r2SCAN+rVV10 run on Rb8I4Br3Cl (space group R-3m) finished: Br-site V_zz = -1.60 ×10²¹ V/m², (V_xx − V_yy)/V_zz at the Br site = 0.40, unsigned quadrupole coupling constant (QCC) of Br = 12.0 MHz, position of the highest-frequency peak in the bromine NQR spectrum = 6.13 MHz, Cl-site V_zz = -0.57 ×10²¹ V/m², (V_xx − V_yy)/V_zz at the Cl site = 0.00
r2SCAN+rVV10 run on Cs2Ta3Cl9 (space group C2/m) finished: Cs-site V_zz = -7.99 ×10²¹ V/m², (V_xx − V_yy)/V_zz at the Cs site = 0.22, unsigned quadrupole coupling constant (QCC) of Cs = 0.663 MHz, position of the highest-frequency peak in the cesium NQR spectrum = 0.141 MHz
r2SCAN meta-GGA run on La6NiAl2 (space group P-62m) finished: Ni-site V_zz = 7.00 ×10²¹ V/m², (V_xx − V_yy)/V_zz at the Ni site = 0.00, unsigned quadrupole coupling constant (QCC) of Ni = 27.4 MHz, position of the highest-frequency peak in the nickel NQR spectrum = 13.7 MHz, Al-site V_zz = 2.35 ×10²¹ V/m², (V_xx − V_yy)/V_zz at the Al site = 0.00
r2SCAN meta-GGA run on RbNa2AlF6 (space group P21/c) finished: Rb-site V_zz = 4.19 ×10²¹ V/m², (V_xx − V_yy)/V_zz at the Rb site = 0.05, unsigned quadrupole coupling constant (QCC) of Rb = 13.5 MHz, position of the highest-frequency peak in the rubidium NQR spectrum = 6.77 MHz, Na-site V_zz = 0.75 ×10²¹ V/m², (V_xx − V_yy)/V_zz at the Na site = 0.73
r2SCAN meta-GGA run on NaY2RuO6 (space group P21/c) finished: Ru-site V_zz = 2.39 ×10²¹ V/m², (V_xx − V_yy)/V_zz at the Ru site = 0.99, unsigned quadrupole coupling constant (QCC) of Ru = 26.6 MHz, position of the highest-frequency peak in the ruthenium NQR spectrum = 7.03 MHz
r2SCAN meta-GGA run on ScTiAl (space group P63/mmc) finished: Sc-site V_zz = 0.95 ×10²¹ V/m², (V_xx − V_yy)/V_zz at the Sc site = 0.00, unsigned quadrupole coupling constant (QCC) of Sc = 5.05 MHz, position of the highest-frequency peak in the scandium NQR spectrum = 1.08 MHz, Ti-site V_zz = 3.11 ×10²¹ V/m², (V_xx − V_yy)/V_zz at the Ti site = 0.00
r2SCAN meta-GGA run on LaY2In (space group Immm) finished: La-site V_zz = -5.71 ×10²¹ V/m², (V_xx − V_yy)/V_zz at the La site = 0.25, unsigned quadrupole coupling constant (QCC) of La = 28.4 MHz, position of the highest-frequency peak in the lanthanum NQR spectrum = 6.06 MHz, Y-site V_zz = 4.95 ×10²¹ V/m², (V_xx − V_yy)/V_zz at the Y site = 0.81
r2SCAN+rVV10 run on BaCaNi (space group C2/m) finished: Ba-site V_zz = -8.64 ×10²¹ V/m², (V_xx − V_yy)/V_zz at the Ba site = 0.66, unsigned quadrupole coupling constant (QCC) of Ba = 49.3 MHz, position of the highest-frequency peak in the barium NQR spectrum = 26.4 MHz, Ca-site V_zz = -2.54 ×10²¹ V/m², (V_xx − V_yy)/V_zz at the Ca site = 0.74
r2SCAN+rVV10 run on Te6O11Cl2 (space group Cmcm) finished: Cl-site V_zz = -4.97 ×10²¹ V/m², (V_xx − V_yy)/V_zz at the Cl site = 0.28, unsigned quadrupole coupling constant (QCC) of Cl = 9.82 MHz, position of the highest-frequency peak in the chlorine NQR spectrum = 4.97 MHz
r2SCAN meta-GGA run on CsHgZnF6 (space group Imma) finished: Cs-site V_zz = -1.80 ×10²¹ V/m², (V_xx − V_yy)/V_zz at the Cs site = 0.30, unsigned quadrupole coupling constant (QCC) of Cs = 0.150 MHz, position of the highest-frequency peak in the cesium NQR spectrum = 0.032 MHz, Zn-site V_zz = -1.11 ×10²¹ V/m², (V_xx − V_yy)/V_zz at the Zn site = 0.86
r2SCAN+rVV10 run on C16H24Br2O8 (space group P-1) finished: Br-site V_zz = 77.2 ×10²¹ V/m², (V_xx − V_yy)/V_zz at the Br site = 0.11, unsigned quadrupole coupling constant (QCC) of Br = 576 MHz, position of the highest-frequency peak in the bromine NQR spectrum = 289 MHz
r2SCAN meta-GGA run on SrRh2Zn2 (space group I4/mmm) finished: Zn-site V_zz = 1.24 ×10²¹ V/m², (V_xx − V_yy)/V_zz at the Zn site = 0.00, unsigned quadrupole coupling constant (QCC) of Zn = 3.65 MHz, position of the highest-frequency peak in the zinc NQR spectrum = 1.09 MHz
r2SCAN meta-GGA run on K2TeO4 (space group Fddd) finished: O-site V_zz = 14.5 ×10²¹ V/m², (V_xx − V_yy)/V_zz at the O site = 0.08, unsigned quadrupole coupling constant (QCC) of O = 8.99 MHz, position of the highest-frequency peak in the oxygen NQR spectrum = 2.69 MHz
r2SCAN+U run on Cs3PbCo2F9 (space group P-3m1) finished: Pb-site V_zz = -3.74 ×10²¹ V/m², (V_xx − V_yy)/V_zz at the Pb site = 0.00, Co-site V_zz = 8.73 ×10²¹ V/m², (V_xx − V_yy)/V_zz at the Co site = 0.00, unsigned quadrupole coupling constant (QCC) of Co = 88.7 MHz, position of the highest-frequency peak in the cobalt NQR spectrum = 19.0 MHz
r2SCAN+U run on Na2Mn2CrO6 (space group C2) finished: Cr-site V_zz = -1.21 ×10²¹ V/m², (V_xx − V_yy)/V_zz at the Cr site = 0.99, unsigned quadrupole coupling constant (QCC) of Cr = 4.37 MHz, position of the highest-frequency peak in the chromium NQR spectrum = 2.51 MHz
r2SCAN meta-GGA run on IrSn3Ge (space group C2/m) finished: Ge-site V_zz = 15.5 ×10²¹ V/m², (V_xx − V_yy)/V_zz at the Ge site = 0.79, unsigned quadrupole coupling constant (QCC) of Ge = 73.5 MHz, position of the highest-frequency peak in the germanium NQR spectrum = 11.6 MHz
r2SCAN meta-GGA run on ZrTiPdCu (space group P4mm) finished: Zr-site V_zz = 1.90 ×10²¹ V/m², (V_xx − V_yy)/V_zz at the Zr site = 0.00, unsigned quadrupole coupling constant (QCC) of Zr = 8.09 MHz, position of the highest-frequency peak in the zirconium NQR spectrum = 2.43 MHz, Ti-site V_zz = 1.49 ×10²¹ V/m², (V_xx − V_yy)/V_zz at the Ti site = 0.00
r2SCAN+rVV10 run on SrLaCuTe2Se (space group Cmcm) finished: Te-site V_zz = 15.9 ×10²¹ V/m², (V_xx − V_yy)/V_zz at the Te site = 0.35, Se-site V_zz = 13.0 ×10²¹ V/m², (V_xx − V_yy)/V_zz at the Se site = 0.80
r2SCAN meta-GGA run on Mg5RhAu2In2 (space group P4/mbm) finished: Rh-site V_zz = -10.3 ×10²¹ V/m², (V_xx − V_yy)/V_zz at the Rh site = 0.00, In-site V_zz = 7.21 ×10²¹ V/m², (V_xx − V_yy)/V_zz at the In site = 0.24, unsigned quadrupole coupling constant (QCC) of In = 135 MHz, position of the highest-frequency peak in the indium NQR spectrum = 22.3 MHz
r2SCAN meta-GGA run on La4CuAu3 (space group Pmm2) finished: Cu-site V_zz = 3.05 ×10²¹ V/m², (V_xx − V_yy)/V_zz at the Cu site = 0.20, unsigned quadrupole coupling constant (QCC) of Cu = 16.2 MHz, position of the highest-frequency peak in the copper NQR spectrum = 8.18 MHz
r2SCAN meta-GGA run on Ti3Rh (space group Cmcm) finished: Rh-site V_zz = -5.02 ×10²¹ V/m², (V_xx − V_yy)/V_zz at the Rh site = 0.31
r2SCAN meta-GGA run on Lu3Os4Si13 (space group Pm-3n) finished: Lu-site V_zz = 28.0 ×10²¹ V/m², (V_xx − V_yy)/V_zz at the Lu site = 0.00, unsigned quadrupole coupling constant (QCC) of Lu = 2364 MHz, position of the highest-frequency peak in the lutetium NQR spectrum = 507 MHz
r2SCAN+rVV10 run on Tl4Y3UTe8 (space group R-3m) finished: Y-site V_zz = -0.48 ×10²¹ V/m², (V_xx − V_yy)/V_zz at the Y site = 0.13
r2SCAN+rVV10 run on BaGaAs (space group P3m1) finished: Ba-site V_zz = 2.57 ×10²¹ V/m², (V_xx − V_yy)/V_zz at the Ba site = 0.00, unsigned quadrupole coupling constant (QCC) of Ba = 14.6 MHz, position of the highest-frequency peak in the barium NQR spectrum = 7.32 MHz, Ga-site V_zz = -5.01 ×10²¹ V/m², (V_xx − V_yy)/V_zz at the Ga site = 0.00